{"formula": "OH/H-terminated Si(100)-(2×1) (one of each per dimer, all OH on the same side of the dimer row)", "xc": "r2SCAN on r2SCAN+rVV10 geometries", "out-of-plane ε_∞ in the middle of a thin slab": 11.3}
{"formula": "GaAs(100)-(2×2), ending in As-S pairs", "xc": "r2SCAN on r2SCAN+rVV10 geometries", "out-of-plane ε_∞ in the middle of a thin slab": 11.8}
{"formula": "amorphous indium-gallium-zinc oxide with a cation ratio of In:Ga:Zn = 4:2:3", "xc": "DD-PBE0", "remark": "a learned potential made the glass", "ion-clamped dielectric constant": 3.75}
{"formula": "amorphous In-Ga-Mg oxide (In:Ga:Mg = 1:1:1)", "xc": "DD-PBE0", "remark": "a learned potential made the glass; not checked against measurements", "ion-clamped dielectric constant": 3.33}
{"formula": "fluorinated rutile GeO2(110), with 5.6 terminal F and 5.6 bridging F per nm²", "xc": "r2SCAN on r2SCAN+rVV10 geometries", "out-of-plane ε_∞ in the middle of a thin slab": 3.9}
{"formula": "hydroxylated β-Ga2O3(010) surface with 5.8 terminal and 5.8 bridging OH groups per nm²", "xc": "r2SCAN on r2SCAN+rVV10 geometries", "out-of-plane ε_∞ in the middle of a thin slab": 3.7}
{"formula": "surface-fluorinated (111)-oriented bixbyite Y2O3 (fluorine areal density 9.3 nm⁻²)", "xc": "r2SCAN on r2SCAN+rVV10 geometries", "remark": "one of several forms of this termination", "out-of-plane ε_∞ in the middle of a thin slab": 3.9}
{"formula": "fluorinated monoclinic ZrO2(001), with 7.5 bridging F per nm²", "xc": "r2SCAN on r2SCAN+rVV10 geometries", "out-of-plane ε_∞ in the middle of a thin slab": 4.6}